Calculations on HgMoO5Pb (P-1) with DFT-r2SCAN yield a theoretical smallest direct gap of 2.80 eV. With DFT-r2SCAN, we obtain for SrPdO3 (Pm-3m) (no spin) an enthalpy of formation of -1.47 eV/atom. Calculations on FeO2Rb2 (I4/mmm) with DFT-r2SCAN yield a volume of 22.7 A^3/atom. With r2SCAN+rVV10, we obtain for BaF2SrTe (P4/nmm) a ρ of 5.32 g/cm³, an E_hull (compound itself excluded from the hull) of 34 meV per atom and a cohesive energy of 5.07 eV/atom.